{"compound": "w-aluminium nitride", "system": "defect pair of a S substitutional on N and a Li substitutional on Al, charge +2, spin 3/2, about C3v symmetry, nucleus: Li with 4 N at 2.05 to 2.19 Å, 1 S at 2.30 Å and 3 Al at 2.58 Å, part of the defect, 2.05 Å from the atom with the most spin", "method": "DD-PBE0 on HSE06 geometries", "remark": "the ground state is unsure", "isotropic ⁷Li hyperfine coupling a [MHz]": 9.02, "axial ⁷Li hyperfine coupling b (A∥ = a + 2b) [MHz]": -1.78, "quadrupole coupling eQVzz/h of ⁷Li [MHz]": 0.03, "net spin on the atom (in its Voronoi cell) [electrons]": 0.100}
{"compound": "monoclinic gallia", "system": "defect pair of the O vacancy and a Li substitutional on Ga, charge +1, spin 1/2, on the Ga site with 4 O at a mean 1.84 Å and the O site with 3 Ga at a mean 1.91 Å, about C1 symmetry, nucleus: Li with 3 O at 1.76 to 1.87 Å, part of the defect, 1.87 Å from the atom with the most spin", "method": "r2SCAN on HSE06 geometries", "isotropic ⁷Li hyperfine coupling a [MHz]": -4.11, "axial ⁷Li hyperfine coupling b (A∥ = a + 2b) [MHz]": 2.89, "quadrupole coupling eQVzz/h of ⁷Li [MHz]": -0.44, "net spin on the atom (in its Voronoi cell) [electrons]": -0.004}
{"compound": "wurtzite gallium mononitride", "space_group": "P6_3mc", "system": "defect pair of an interstitial Li atom and a Li substitutional on Ga, charge 0, spin 1/2, about Cs symmetry, nucleus: Li with 4 N at 1.85 to 2.29 Å, 1 Li at 2.03 Å and 3 Ga at 2.47 to 2.58 Å, part of the defect, 3.11 Å from the atom with the most spin", "method": "DFT-HSE06", "isotropic ⁷Li hyperfine coupling a [MHz]": 1.97, "axial ⁷Li hyperfine coupling b (A∥ = a + 2b) [MHz]": 0.77, "quadrupole coupling eQVzz/h of ⁷Li [MHz]": -0.41, "field-gradient asymmetry η": 0.52, "net spin on the atom (in its Voronoi cell) [electrons]": -0.001}
{"compound": "wurtzite zinc monoxide", "space_group": "P6_3mc", "system": "defect pair of a Li substitutional on Zn and an Ag substitutional on Zn, charge 0, spin 1, about Cs symmetry, nucleus: Li with 4 O at 1.94 to 2.05 Å, part of the defect, 3.36 Å from the atom with the most spin", "method": "PBEsol on HSE06 geometries", "isotropic ⁷Li hyperfine coupling a [MHz]": -0.47, "axial ⁷Li hyperfine coupling b (A∥ = a + 2b) [MHz]": 0.72, "quadrupole coupling eQVzz/h of ⁷Li [MHz]": -0.08, "net spin on the atom (in its Voronoi cell) [electrons]": 0.001}
{"compound": "diamond cubic elemental silicon", "space_group": "Fd-3m", "system": "defect pair of an interstitial Li atom and a substitutional Pt dopant, charge -1, spin 1, about Cs symmetry, nucleus: Li with 1 Pt at 2.45 Å and 9 Si at 2.45 to 2.77 Å, part of the defect, 2.45 Å from the atom with the most spin", "method": "PBEsol on HSE06 geometries", "remark": "the ground state is unsure; sensitive to the k-mesh", "isotropic ⁷Li hyperfine coupling a [MHz]": 1.18, "axial ⁷Li hyperfine coupling b (A∥ = a + 2b) [MHz]": 0.26, "quadrupole coupling eQVzz/h of ⁷Li [MHz]": 0.16, "net spin on the atom (in its Voronoi cell) [electrons]": 0.026}
{"compound": "quartz (silicon(IV) oxide)", "space_group": "P3_221", "system": "defect pair of an interstitial Li atom and a Ge substitutional on Si, charge 0, spin 1/2, about C1 symmetry, nucleus: Li with 4 O at 1.83 to 2.00 Å and 1 Si at 2.58 Å, part of the defect, 2.75 Å from the atom with the most spin", "method": "PBEsol on HSE06 geometries", "remark": "this charge is never the stable one", "isotropic ⁷Li hyperfine coupling a [MHz]": 1.06, "axial ⁷Li hyperfine coupling b (A∥ = a + 2b) [MHz]": 1.02, "quadrupole coupling eQVzz/h of ⁷Li [MHz]": -0.14, "net spin on the atom (in its Voronoi cell) [electrons]": 0.003}